Calculated properties

| Compound | Symmetry | System | Theory | Remark | Result |
|---|---|---|---|---|---|
| Mg2VFe3O8 | C2/m | - | PBE+U | - | formation energy per atom -2.27 eV atom⁻¹ |
| orthorhombic W₂MoSi₆ | #21 | - | PET-OMAD-S+D3(BJ) (machine-learned potential) | - | K0 228 GPa |
| L10 AuCu | #123 | +1% biaxial strain in the (001) plane | DFT (PBEsol) | doubtful | ε⊥ (normal to the (001) plane) -1.713 % |
| WNbS2Se2 | P3m1 | -1.5% biaxial strain in the (0001) plane | GFN1-xTB (tight binding) | - | near-Fermi-level density of states (DOS, window half-width ≈ 0.2 eV) 0.745 states/eV per atom; strain-induced change in total energy 4.111 meV atom⁻¹; average in-plane normal stress (+ tensile, − compressive) -2.611 GPa |